DFT results

(101) surface of α-cristobalite SiO2 with 4.9 Q³ silanols/nm², band of the Si-O stretch of OH bonded to Si (mixed with the bend of OH bonded to Si; motion of the slab's own bonds; 6 modes per cell) at the reacting site before the step O-H* + SiMe3(NC4H8) → O-SiMe2(NC4H8)* + CH4, 1.6 nm² supercell; rev-vdW-DF2; average bond length for the stretching mode 1.645 Å